Computed values

r2SCAN+rVV10 gives the reaction Sr-O + H2O → Sr-OH + H-O of one molecule with one Sr-O bond in vitreous SrTiO3 (at one 2.41 Å bond picked for a low product, with the attacked Sr bonded to 7 O, and the leaving O to 1 Ti and 3 Sr at angles of 98°, 112° and 116° to the bond, in the product) (remark: a learned potential made the glass; other bonds change too; the attacked bond doesn't fully break) a d(Sr–O) between the attacked and leaving atoms of 2.59 Å, a distance between the attacked Sr and the O of the molecule of 2.32 Å, a distance between the attacking molecule's oxygen and the transferring hydrogen of 4.04 Å and a leaving O–transferred H separation of 0.98 Å.